Computed values

crystal; symmetry; system; theory; remark; result; lab value
MnTa2Se6; C2/m; -; r2SCAN+rVV10; -; formation energy -0.82 eV per atom; -
SrCd11Zn4S16; I-42m; -; r2SCANh; -; net magnetic moment 0.00 μB per atom; -
YZrGe(001) slab; P4/nmm; slab: large; r²SCAN; -; adsorption energy of O by r2SCAN -1.289 eV; -
YPdSn2(112) slab; Cmcm; -; r²SCAN; -; surface energy 0.77 J/m²; -
CdSb2O4; P4_2/mbc; -; r²SCAN; -; "density 5.58 g/cm³; energy above competing phases 9 meV/atom; cohesive energy 3.88 eV/atom"; -
Sc3B4; R-3m; -; r2SCAN+rVV10; -; "surface energy of the lowest termination of the easiest face 1.38 J/m²; work function of the lowest termination of the easiest face 4.16 eV"; -
Zr10Ir3Pt3(0001) slab; P-62m; -; RPBE; -; adsorption energy of H by RPBE -0.98 eV; -
Sr2MnMoO6; P2_1/c; -; r²SCAN; -; "shear modulus 62 GPa; Young's modulus 162 GPa"; -
LiPbI3; R-3; -; r²SCAN; -; "density 5.19 g/cm³; energy above competing phases 38 meV/atom; cohesive energy 2.61 eV/atom"; -
MgMnB2O5; P-1; -; HSE06; -; calculated least direct gap 5.08 eV; -
ordered Cd0.75Zn0.25S; I-42m; neutral Zn vacancy defect (VZn), Zn-rich; r2SCAN+rVV10; -; formation energy 4.55 eV; -
Y6Se5S; C2/m; -; r²SCAN; -; formation energy -2.06 eV per atom; -
ordered Ba0.5Sr0.5O; R-3m; interstitial Al (Al_i); r²SCAN; may include the filling of a band; "binding energy of one added Al atom -2.71 eV; voltage for one added Al atom -0.90 V"; -
AgHg2AlS4; I-42m; -; r2SCAN+rVV10; -; "elongation of the equilibrium shape 1; flatness of the equilibrium shape 1.38; share of the equilibrium shape on its main form of face 60 %; mean surface energy of the equilibrium shape 0.407 J/m²; formation energy of a 5 nm particle -0.470 eV per atom; sphericity of the equilibrium shape 0.90"; -
HgTeSe2; C2/m; -; r2SCAN+rVV10; -; "density 7.37 g/cm³; energy above competing phases 10 meV/atom; cohesive energy 2.29 eV/atom"; -
Ca2Ge3O8; C2/m; -; r²SCAN; -; "density 4.66 g/cm³; energy above competing phases 15 meV/atom; cohesive energy 5.30 eV/atom"; -
AgAlSeS; Cc; -; r²SCAN; -; formation energy -0.83 eV per atom; -
YMoO3; Pnma; -; r2SCAN+U+rVV10; -; "density 6.31 g/cm³; energy above competing phases -34 meV/atom"; -
Zr31InGa16; Fmm2; -; r2SCAN, harmonic; -; "lowest optical phonon at Γ (negative if imaginary) by r2SCAN 67 cm⁻¹; highest phonon at Γ without the LO shift by r2SCAN 233 cm⁻¹; lowest phonon among the waves that double the cell (negative if imaginary) by r2SCAN 55 cm⁻¹; most imaginary phonon (negative, or 0 if there is none) by r2SCAN 0 cm⁻¹; top of the phonon spectrum by r2SCAN 233 cm⁻¹; mean phonon frequency by r2SCAN 150 cm⁻¹"; -
Li7NbO6; R3; -; r²SCAN; -; formation energy -2.32 eV per atom; -
alpha-Rh2O3(10-17) slab; -; -; r²SCAN; may be polar; surface energy 1.91 J/m²; -
Ba2Mg7(0001) slab; R-3m; -; r2SCAN+rVV10; -; surface energy 0.66 J/m²; -
CaAl2O4; P21/c; -; an optimally tuned hybrid (PBE-based); -; "calculated excess of the least direct gap over the band gap, by the optimally tuned hybrid 0.04 eV; tuned share of exact exchange at short range 36.6 %; spread of the Wannier function that it's tuned on 0.91 Å²"; -
calcium ferrite-type SrIn2O4; -; -; HSE06; -; calculated band gap 3.51 eV; band gap = 3.6 eV (tunnel structure)